Simulation summary

Formula  Functional  Remark  Result
AgAlSe2(110) (I-42d)/AgInS2(110) (I-42d) heterointerface, coincidence cell 3  hybrid DFT (HSE06)  this method missed its lab check  valence band discontinuity ΔEv (positive if higher in AgAlSe2) 0.16 eV; conduction band discontinuity ΔEc (positive if higher in AgAlSe2) 1.01 eV
Ag2SiS3(10-1) (P2_1/c)/BN(0001) (P6_3/mmc) heterointerface  r²SCAN+rVV10 with HSE06 band edges  -  valence band discontinuity ΔEv (positive if higher in Ag2SiS3) 0.47 eV; conduction band discontinuity ΔEc (positive if higher in Ag2SiS3) -2.54 eV
P-4m2 AlInP2(100) [zincblende (110)] on F-43m BeSe(100)  r²SCAN+rVV10 with HSE06 band edges  -  valence band discontinuity ΔEv (positive if higher in AlInP2) 0.95 eV; conduction band discontinuity ΔEc (positive if higher in AlInP2) -0.20 eV
Ba3As2O8(0001) (R-3m)/PtF4(100) (Fdd2) heterointerface  r²SCAN+rVV10 with HSE06 band edges  -  valence band discontinuity ΔEv (positive if higher in Ba3As2O8) 1.26 eV; conduction band discontinuity ΔEc (positive if higher in Ba3As2O8) 4.22 eV
La2Si2O7(011) (P2_1/c)/Ge(110) (Fd-3m) heterointerface  r²SCAN+rVV10 with HSE06 band edges  -  valence band discontinuity ΔEv (positive if higher in La2Si2O7) -3.18 eV; conduction band discontinuity ΔEc (positive if higher in La2Si2O7) 3.09 eV
ZnGeAs2(100) (I-42d)/ZnGeP2(100) (I-42d) heterointerface, coincidence cell 3  hybrid DFT (HSE06)  not checked against measurements  valence band discontinuity ΔEv (positive if higher in ZnGeAs2) 0.45 eV; conduction band discontinuity ΔEc (positive if higher in ZnGeAs2) -0.37 eV
AgI(100) (F-43m)/AgInTe2(001) (I-42d) heterointerface, coincidence cell 2  hybrid DFT (HSE06)  not checked against measurements  valence band discontinuity ΔEv (positive if higher in AgI) -0.37 eV; conduction band discontinuity ΔEc (positive if higher in AgI) 1.10 eV
ZnSiAs2(110) (I-42d)/CuCl(110) (F-43m) heterointerface  r²SCAN+rVV10  this method missed its lab check  valence band discontinuity ΔEv (positive if higher in ZnSiAs2) -0.15 eV; conduction band discontinuity ΔEc (positive if higher in ZnSiAs2) 0.29 eV